Computed values

Formula, Space group, Case, Theory, Remark, ΔEf [eV]
ordered AlP0.5As0.5, R3m, "neutral vacancy on the aluminum sublattice (VAl) (next to 1 As and 3 P), 28-atom cell, μi = μi(pure element)", PBE, -, 4.82
Ta2HfC3, P2/m, "neutral vacancy on the tantalum sublattice (VTa) (site 2 of 3), 24-atom cell, μi = μi(pure element)", SevenNet-l3i5 (machine-learned potential), -, 4.87
Al4HfZrC5, R3m, "neutral Al vacancy (site 3 of 4), 33-atom cell, from the pure elements", PBE, -, 6.07
InGa3Al2N6, P3m1, "neutral H interstitial, 36-atom cell, from the pure elements", PBE, -, 1.38
ordered MgSn0.5Si0.5N2, I-4, "neutral tin-on-silicon antisite (SnSi), 40-atom cell, μi = μi(pure element)", PBE+D3(BJ), doubtful: it includes the strain energy of another functional's geometry, 3.68
calcium disilicide, P4_332, "neutral vacancy on the silicon sublattice (VSi), 24-site supercell, μ_Si at the Si-rich limit", PBE+D3, doubtful: it includes the strain energy of another functional's geometry, 0.94
high-temperature tetragonal niobium oxide phosphate, -, "neutral vacancy on the niobium sublattice (VNb), 28-atom cell, μi = μi(pure element)", PBE, -, 18.01
AlAgLi2, F-43m, "neutral silver-on-lithium antisite (AgLi) (next to 4 Al and 4 Li), 32-atom cell, μi = μi(pure element)", PBEsol, doubtful, -0.05